substitutional I on the Si site 3.1 Å below the Ni-terminated δ-Ni2Si(100) surface, unit cell with b < a < c; rev-vdW-DF2 (remark: metastable, as a structure with a displaced host atom lies lower); height h of I above the top atoms of the bare surface -2.91 Å; off-site displacement of I 0.17 Å; nearest-neighbor I–Ni distance 2.42 Å; Bader charge of the iodine atom 0.03 e; maximum displacement of the host atoms 0.41 Å
I in place of one Ir atom 3.8 Å below the Ir(100) surface; rev-vdW-DF2 (remark: the real surface reconstructs, unlike this one); height h of I above the top atoms of the bare surface -3.71 Å; off-site displacement of I 0.05 Å; nearest-neighbor I–Ir distance 2.80 Å; Bader charge of the iodine atom 0.53 e; maximum displacement of the host atoms 0.12 Å
I in place of one Cu atom in the top plane of the Cu(100) surface, I relaxes off the site; rev-vdW-DF2 (remark: metastable, as the impurity lies lower away from the site); height h of I above the top atoms of the bare surface 1.45 Å; off-site displacement of I 1.45 Å; nearest-neighbor I–Cu distance 2.87 Å; Bader charge of the iodine atom -0.29 e; maximum displacement of the host atoms 0.07 Å
Al/Ir-terminated IrAl(110) with one Al atom 4.4 Å below the surface replaced by I; rev-vdW-DF2; height h of I above the top atoms of the bare surface -4.23 Å; off-site displacement of I 0.16 Å; nearest-neighbor I–Ir distance 2.60 Å; nearest-neighbor I–Al distance 3.03 Å; Bader charge of the iodine atom 0.50 e; maximum displacement of the host atoms 0.22 Å
one iodine atom incorporated on the silicon sublattice in the outermost plane of the silicon-terminated (021) face of ZrSi2, axes c < a < b, I relaxes off the site; rev-vdW-DF2; height h of I above the top atoms of the bare surface 1.28 Å; off-site displacement of I 2.09 Å; nearest-neighbor I–Zr distance 2.96 Å; Bader charge of the iodine atom -0.54 e; maximum displacement of the host atoms 0.21 Å